[rev-vdW-DF2] reaction Rh(EtCp)* + O* → Rh(cyclo[C(CHCH3)CHCHCHCH])* + OH* on Rh(100) (remark: this method missed its lab check; the barrier may be too low, as DFT didn't follow the whole path): transition-state energy relative to the separately adsorbed reactants = 0.93 eV
[r²SCAN+rVV10//rev-vdW-DF2] reaction Ir(acac)(CO)2* + O* → Ir(acac)(CO)* + CO2* on Ir(111) precovered with 7.4 O per nm², 1.61 nm² cell, acac: acetylacetonate (remark: the same calculation in rev-vdW-DF2 missed its lab check on clean surfaces' barriers; the barrier may be too low, as DFT didn't follow the whole path): transition-state energy relative to the separately adsorbed reactants = 1.86 eV